First-principles data

Fe₄Ni₂AlGa (P4̄m2); PBEsol; volume 11.4 Å^3/atom